{"formula": "Si3GeCSn", "sg": "P1", "xc": "r²SCAN", "hole mass (harmonic mean over directions) [m_e]": 0.250}
{"formula": "ordered SnSe0.5S1.5", "sg": "P-3m1", "xc": "r²SCAN+D3(BJ)", "remark": "doubtful", "hole mass (harmonic mean over directions) [m_e]": 1.928}
{"formula": "Na4Ag3AuTe2Se2", "sg": "Fmm2", "xc": "r²SCAN", "hole mass (harmonic mean over directions) [m_e]": 0.187}
{"formula": "Sn2SiGeO8", "sg": "Pm", "xc": "PBEsol+D3", "hole mass (harmonic mean over directions) [m_e]": 1.611}
{"formula": "PdSeO3 (palladium(II) selenite)", "sg": "P21/m", "case": "nanosheet, 1 layer thick", "xc": "rev-vdW-DF2", "hole mass (harmonic mean over directions) [m_e]": 2.039}
{"formula": "TlGaSeS", "sg": "Fmmm", "xc": "GGA-PBE", "hole mass (harmonic mean over directions) [m_e]": 0.694, "highest zone-centre vibration of the computed cell [cm⁻¹]": 341.5}
{"formula": "tetragonal BiOI", "sg": "P4/nmm", "xc": "DFT-LDA", "remark": "doubtful", "hole mass (harmonic mean over directions) [m_e]": 0.610}
{"formula": "Na2Bi2S3Te", "sg": "Cm", "xc": "GGA-PBE", "hole mass (harmonic mean over directions) [m_e]": 0.726, "shear modulus (Hill average) [GPa]": 19.38, "Young's modulus (Hill average) [GPa]": 48.44, "Poisson's ratio (Hill average)": 0.249, "longitudinal speed of sound in a polycrystal [km/s]": 3.293}
{"formula": "ordered Si0.5Ge0.5CO4", "sg": "P1", "xc": "GGA-PBE", "hole mass (harmonic mean over directions) [m_e]": 4.517}
{"formula": "Sn4S7Se", "sg": "Cm", "case": "sheet, 2 layers", "xc": "PBE+D3", "hole mass (harmonic mean over directions) [m_e]": 0.439}
{"formula": "ordered Sn0.5Ge0.5Se", "sg": "Pmc21", "case": "nanosheet, 2 ML", "xc": "rev-vdW-DF2", "hole mass (harmonic mean over directions) [m_e]": 0.254}
{"formula": "Bi2In2As3Br3", "sg": "Cm", "xc": "r²SCAN+D4", "remark": "doubtful: the gap is so narrow that the bands may be inverted", "hole mass (harmonic mean over directions) [m_e]": 0.461}
{"formula": "ZrWO5", "sg": "Cc", "xc": "DFT-LDA", "remark": "doubtful", "hole mass (harmonic mean over directions) [m_e]": 2.398}
{"formula": "Bi2Se2IBr", "sg": "Pmn21", "xc": "MS2", "remark": "doubtful: it relaxed to a cell whose proportions differ from the given one's by over 8%", "hole mass (harmonic mean over directions) [m_e]": 1.800, "energy of mixing from BiSeI and BiSeBr in the Pnma structure [meV/atom]": 3.627}
{"formula": "Na2Li2SeS3", "sg": "P3m1", "xc": "GGA-PBE", "hole mass (harmonic mean over directions) [m_e]": 1.421}
{"formula": "Zn4CdS3Se2", "sg": "Cm", "xc": "revPBE+D3(BJ)", "hole mass (harmonic mean over directions) [m_e]": 0.301}
{"formula": "1T-tin(IV) selenide", "sg": "P-3m1", "case": "nanosheet, 5 ML", "xc": "PBE+D3(BJ)", "hole mass (harmonic mean over directions) [m_e]": 1.147}
{"formula": "ordered In0.75Ga0.25Se0.75S0.25", "sg": "Cm", "case": "nanosheet, 1 layer thick", "xc": "r²SCAN+D3(BJ)", "remark": "doubtful", "hole mass (harmonic mean over directions) [m_e]": 6.253}
{"formula": "Ca4Bi2S", "sg": "Fmmm", "xc": "PBEsol+D3(BJ)", "hole mass (harmonic mean over directions) [m_e]": 0.173}
{"formula": "2H-WSSe", "sg": "P63mc", "case": "nanosheet, 3 ML", "xc": "DFT-LDA", "hole mass (harmonic mean over directions) [m_e]": 0.982}
{"formula": "ordered Sc0.4In0.2Al0.4N", "sg": "C2/m", "xc": "GGA-PBE", "hole mass (harmonic mean over directions) [m_e]": 0.508, "shear modulus (Hill average) [GPa]": 130.7, "Young's modulus (Hill average) [GPa]": 321.7}
{"formula": "ZnSiO3 (zinc metasilicate)", "sg": "C2/m", "xc": "GGA-PBEsol", "remark": "doubtful", "hole mass (harmonic mean over directions) [m_e]": 1.174}
{"formula": "Li4TaBiNbVO12", "sg": "R3", "xc": "r²SCAN", "hole mass (harmonic mean over directions) [m_e]": 2.127}
{"formula": "3R-molybdenum(IV) sulfide", "case": "nanosheet, 2 ML", "xc": "PBE+D3(BJ)", "hole mass (harmonic mean over directions) [m_e]": 0.968}